Compound & Space group & Case & Theory & Remark & Result \\
\hline
reaction SiHCl$_{3}$* → SiHCl$_{2}$* + Cl* on Si-terminated C54-TiSi$_{2}$(111) precovered with 10.3 Cl per nm² & - & 1.36 nm² cell & harmonic transition-state theory on RPBE//rev-vdW-DF2 & the layer has a lower arrangement that the search missed; the surface itself rearranges; counts from the reactant's rearranged layer; the top may be too high, as its layer is in a higher form than the reactant's; may include a further rebuilding of the surface & log10 of the reactive sticking coefficient at 300 °C, neglecting site blocking by the layer -35.8 \\
anatase-phase TiO$_{2}$ in which 4 Zn and 8 Ta replace Ti atoms in a cell of 12 formula units & - & lowest arrangement found, stress-free, space group P-1, the ideal anatase cell's axes a ≤ b, single domain at 0 K and fixed strain & DFT-PBEsol & the same calculation in r2SCAN+rVV10 missed its lab check & large-signal ε$_{r}$ (E ∥ b, ±1 MV/cm) 26.7; P$_{ind}$ along b at 1 MV/cm 2.27 μC/cm²; stored energy density at 1 MV/cm along the b axis 1.13 J/cm³ \\
Cl added to a Ga dangling bond backed by two As and one O, near the interface between Al$_{2}$O$_{3}$ and the cation-terminated (001) face of In$_{0.5}$Ga$_{0.5}$As & - & 0.3 Å into the In0.5Ga0.5As from interface 2, the lower cation-terminated (001) face of In0.5Ga0.5As against Al2O3 & DFT-r2SCAN & one site in one model; the site was built around H, so may be tight; a lower structure may be missing; the passivant also bonds to other atoms; not checked against measurements & ΔE$_{rxn}$ for passivation at E$_{F}$ = (E$_{C}$ + E$_{V}$)/2 of In$_{0.5}$Ga$_{0.5}$As (molecular Cl$_{2}$ reservoir, negative = exothermic) -1.99 eV; passivation energy E$_{pass}$ (HCl in, 1/2 H$_{2}$ out, negative = exothermic) at midgap Fermi level of In$_{0.5}$Ga$_{0.5}$As -1.02 eV \\
Mn in place of Ni at the NiAl(110)/Ta(110) (bcc) coincidence interface & - & one solute atom per 0.70 nm², matched at 2:3 surface cells, rotated by 0°, Ta strained by 0.1% and 0.1% & DFT-r2SCAN & this method missed its lab check; an idealized interface, with no sites tried inside the Ta; the conductor would break within itself first & Rice-Wang change in work of separation per solute atom, solute on the NiAl fracture surface (negative if embrittling) -0.16 eV; change in ideal work of separation per unit area on solute segregation, solute remaining on the NiAl surface -0.04 J/m^2 \\
the first intermediate in the aqueous cleavage of the Si-N bond of Si(NH2)2-NH in the ring Si(NH2)2NH(SiH2NH)3 (a cluster model of silicon nitride) by HF2⁻ & - & 3 further explicit waters, etchant at 1 mol/L, associative path; at this point: adduct & ωB97M-V/SMD//B3LYP-D4 & - & WBI of the Si–N bond to the leaving group 0.71; IAO charge on the central Si atom 1.74 e; intrinsic atomic orbital (IAO) charge of the departing nitrogen -1.18 e; Wiberg bond index of the newly formed Si–F bond 0.43 \\
Ru & #194 & Ar$_\text{i}$ defect, under 1 bar of Ar, if no compound forms & DFT-r2SCAN & not checked against measurements; the small cell strains the interstitial, raising its energy & log₁₀ solubility of Ar (Ar/host atomic ratio) at 100 °C -198.0; log₁₀ solubility of Ar (Ar/host atomic ratio) at 400 °C -113.0; log₁₀ solubility of Ar (Ar/host atomic ratio) at 800 °C -73.5 \\
low-cristobalite SiO$_{2}$(101) with 4.9 single silanol groups per square nanometre & - & reaction O-ZnCl* + H → O-Zn* + HCl (ligand's removal by a hydrogen atom; following O-H* + ZnCl2 → O-ZnCl* + HCl; the grafted Zn is bonded to one O and one OH of the surface), 1.63 nm² cell & RPBE//r2SCAN+rVV10 & not checked against measurements & E$_{ads}$ before reaction (negative = bound) 0.02 eV; energy change on going from the separated reactants to the separated products -0.12 eV; energy of reaction from isolated reactants to adsorbed products, before any product desorbs -0.34 eV; desorption energy of the volatile product 0.22 eV \\
amorphous ternary oxide containing indium and gallium in a mole ratio of 1 to 5 & - & H atom (neighbours In at 1.78 Å (which has 4 O), In at 1.96 Å (5 O); nearest O at 2.29 and 2.45 Å) at interstitial H (charge -1; as H on metal; nearest metals In at 1.8 Å, In at 2.0 Å, Ga at 2.8 Å, Ga at 2.8 Å and In at 3.2 Å) & HSE06 on r2SCAN geometries & such values missed their lab check, which had only other elements; a learned potential made the glass; usually not the lowest form at this charge; includes a lasting rearrangement of the glass & ²H quadrupole coupling constant C_Q 0.060 MHz; quadrupole asymmetry parameter η 0.29 \\
amorphous Ga-Zn oxide (Ga:Zn = 2:1) & - & Zn atom (bonded to 3 O and 1 H; to 5 O without the defect; 1.91 Å from the defect) at an O vacancy holding one H (charge +1; as H on metal; the missing O was bonded to 2 Ga and 2 Zn; nearest metals Ga at 2.2 Å, Zn at 2.4 Å, Ga at 2.4 Å, Zn at 2.6 Å and Ga at 3.5 Å) & HSE06 on r2SCAN geometries & such values missed their lab check; a learned potential made the glass & ⁶⁷Zn quadrupolar coupling constant C_Q 28.7 MHz \\
initially bare Cu(111), then modified (added H: 6.1 per nm²) & - & recoil ejection of Cu from the surface, kick along the outward normal to the Cu atom, which has 9 Cu-Cu and 2 Cu-H bonds to the surface and lies 0.94 Å below the highest atom, 0.66 nm² cell at 0 K & r2SCAN molecular dynamics & not checked against measurements & residual outward E$_{trans}$ of escaped CuH (est., E$_{recoil}$ = 5.279 eV) 0.08 eV; residual outward E$_{trans}$ of escaped CuH (est., E$_{recoil}$ = 5.569 eV) 0.32 eV; residual outward E$_{trans}$ of escaped CuH (est., E$_{recoil}$ = 5.875 eV) 0.52 eV; residual outward E$_{trans}$ of escaped CuH (est., E$_{recoil}$ = 7.367 eV) 1.92 eV \\
bare MgO(100) & - & band of the umbrella of CH3 bonded to Si (2 modes per cell) at the reacting site after the step SiMe3(NMe2) → SiMe3* + NMe2*, 1.4 nm² cell & HSE06-D3(BJ) & such values missed their lab check in r2SCAN+rVV10; the product may have lower forms & intensity-weighted mean harmonic frequency 1275 1/cm \\
shorted FeCAP made of (001)-oriented Pca21 Hf$_{0.5}$Zr$_{0.5}$O$_{2}$ and (111)-oriented, titanium-terminated TiN electrodes & - & 8 cation planes thick, ordered alloy, rock-salt TiN strained to fit the film, abrupt single-domain model, polarization counted from cubic fluorite, with Ta in place of all the outermost cations and 1/2 O added for each outermost cation at its top interface, polarized toward the top interface & LDA on r2SCAN+rVV10 geometries & not checked against measurements; the reference film became distorted at an interface & top-interface n-type SBH change from its stoichiometric value 0.66 eV \\
aqueous Si-Br bond hydrolysis in the halogen-etched Si model cluster Si(SiH$_{3}$)$_{3}$-Br & - & 6 further explicit waters, in pure water, associative path & ωB97M-V/C-PCM//B3LYP-D4 & this method missed its lab check; the change with temperature is unreliable; rough, as its top isn't a saddle & log10 k (Eyring, per bond, k in s⁻¹, 80 °C, pure water) 7.2; log10 k (Eyring, per bond, k in s⁻¹, 160 °C, pure water) 6.8 \\
AlN & - & Zn$_\text{Al}$–Mg$_\text{Al}$ complex, charge -1, spin 1/2, about Cs symmetry, nucleus: N with 3 Al at 1.85 to 1.86 Å and 1 Mg at 2.07 Å, 3.15 Å from the atom with the most spin & PBEsol on HSE06 geometries & - & isotropic hyperfine parameter A$_{iso}$ of ¹⁴N 2.91 MHz; ¹⁴N dipolar HFCC A$_{dip}$ (A∥ = A$_{iso}$ + 2A_dip) 4.09 MHz; ¹⁴N quadrupole coupling constant e²qQ/h -0.27 MHz; spin-up minus spin-down electron count in the atom's Voronoi cell 0.083 electrons \\
Ir & #225 & substitutional-interstitial Mn-H pair (Mn on the Ir site), 108-site supercell & DFT-r2SCAN & not checked against measurements & binding energy E$_{b}$ in the most energetically favorable arrangement identified (positive values indicate attraction) 0.165 eV \\
α-Al$_{2}$O$_{3}$ & - & Y$_\text{Al}$–Hf$_\text{Al}$ complex, charge +1, atom: O with 2 Al at 1.87 to 1.88 Å, 1 Hf at 2.09 Å and 1 Y at 2.36 Å, 2.1 Å from the defect & DFT-r2SCAN & - & ground-state Bader charge of O -1.53 e; shift in the QTAIM atomic charge of O from its value in the defect-free crystal 0.14 e \\
transition state of the gas-phase ligand exchange MoO2(acac)2 + Al(CH3)2Cl → MoO2(acac)Cl + Al(acac)(CH3)2 & - & singlet path; acac: acetylacetonate & ωB97X-D3(BJ) & - & magnitude of the imaginary wavenumber 55 1/cm; Hirshfeld fragment charge (first reactant) 0.21 e \\
MoN & #62 & diffusion of interstitial Na, axes b < c < a & RPBE on r2SCAN geometries & not checked against measurements; the perfect host can distort, which makes this less sure & activation energy for migration in the [010] direction 2.01 eV; migration barrier in all three dimensions 2.11 eV; formation energy of the highest transition state for Na migration, referenced to bulk Na 9.79 eV; energy cost of the true interstitial over the most stable form, where it replaces a host atom on its site 1.02 eV; migration barrier for purely interstitial diffusion, without occupying a host lattice site 0.98 eV \\
baddeleyite-type HfO$_{2}$ & - & Cu$_\text{i}$–Sc$_\text{Hf}$ complex, net spin 1 μB at charge -1 and 0 μB at charge -2 & DFT-r2SCAN & one charge is never the lowest (negative U); the host also self-traps holes; such values missed their lab check & free-to-bound emission linewidth at 0 K (hole capture in charge state -2) 0.49 eV \\
CaF2 & Fm-3m & O on F's site next to O on F's site, in its lowest form at each charge & DD-r2SCAN & the supercell may bias an open shell's anisotropy; not checked against measurements & lowest diagonal component of the elastic dipole tensor in its principal axes, for charge state +2 and a Fermi level at the valence band edge (positive if it swells the crystal) 5.8 eV; intermediate principal value of the force dipole tensor (elastic dipole, positive for dilation of the crystal) in the +2 charge state, E$_{F}$ at the valence band top 8.9 eV; largest principal value of the elastic dipole tensor in charge state +2 with the Fermi level at the VBM (positive for lattice expansion) 12.4 eV \\
4H-SiC & - & Va$_\text{C}$–F$_\text{C}$ complex, on the quasi-cubic site of C and the quasi-cubic site of C, net spin 1 μB at charge +2 and 0 μB at charge +1, in a metastable form at charge +1 & HISS & such values missed their lab check & full width at half maximum of the emission band at 0 K for electron capture at charge +2 0.44 eV; free-to-bound emission linewidth at 0 K (hole capture in charge state +1) 0.40 eV \\
gaseous SnCl4(NCMe) & - & name: (acetonitrile)tetrachlorotin & binary-encounter-Bethe (BEB) theory on Hartree-Fock orbitals with an ωB97M-V threshold & this method missed its lab check & total electron-impact ionization cross section at the peak 21.3 Å² \\
amorphous ternary oxide containing gallium and zinc in a mole ratio of 5 to 1 & - & O atom (neighbours Ga at 1.82 Å (which has 4 O), Zn at 1.91 Å (4 O), Ga at 1.92 Å (5 O)), defect-free, quenched sample 4, 1 eV broadening, energy scale calibrated to ZnO's measured peak & r2SCAN with a full core hole & such values missed their lab check; a learned potential made the glass & O K-edge XANES onset energy at σ = 0.25 Mb 532.68 eV; O K-edge absorption centroid position in the 528–548 eV window 539.16 eV; photon energy of the 1st of 5 absorption maxima at the oxygen K edge 535.1 eV; hν at the 2nd of 5 O K-edge absorption maxima 537.1 eV; position of the 3rd of 5 oxygen K-edge X-ray absorption peaks 539.6 eV; 4th peak energy in O K-XANES (of 5 peaks) 541.6 eV \\
atomic H on the (110) facet of RuSi in the CsCl structure, Ru/Si-terminated, precovered with 8.2 Cl per square nanometre & - & 0.97 nm² cell & optB88-vdW//rev-vdW-DF2 & the same calculation in rev-vdW-DF2 missed its lab check on clean surfaces; the surface itself rearranges; the layer rearranges into a lower form than its reference; the search may have missed a lower arrangement of the layer & formation energy with H$_{2}$(g) as the reference state 0.16 eV; ΔE$_{ads}$ relative to the clean surface (positive = weaker adsorption) 0.35 eV \\